compound  symmetry  expt.  theory  heat of formation [eV/atom]
C-type Dy$_{2}$O$_{3}$  -  formation enthalpy = -1863.1 kJ/mol (298 K)  DFT (r2SCAN)  -3.91
TmLu$_{3}$Al$_{8}$  R3m  -  DFT-PBEsol  -0.50
CsCuHfTe3  Cmcm  -  r2SCAN+rVV10  -0.93
BeAl$_{2}$O$_{4}$  Fd$\bar{3}$m  BeAl2O4 (chrysoberyl, Pnma): formation enthalpy = -549.8 kcal/mol  DFT (r2SCAN)  -3.18
MgBAsO$_{5}$  P2$_{1}$/c  -  DFT (r2SCAN)  -2.13
Zn$_{13}$Ga$_{2}$O$_{16}$  I4/mmm  -  DFT (r2SCAN)  -1.60
Y$_{4}$C$_{3}$  I$\bar{4}$3d  -  r2SCANh  -0.39
Ca$_{4}$Sn$_{3}$Te$_{7}$  I4/mmm  -  r2SCAN+rVV10  -1.21
MgPd$_{6}$In$_{5}$  Cmmm  -  DFT (r2SCAN)  -0.62
In$_{4}$PbBi$_{3}$  I4/mcm  -  r2SCAN+rVV10  0.02
Al$_{2}$V$_{4}$O$_{9}$  P321  -  DFT (r2SCAN)  -2.87
Ca$_{2}$Pb$_{2}$MgSnTe$_{6}$  C2/m  -  r2SCAN+rVV10  -0.98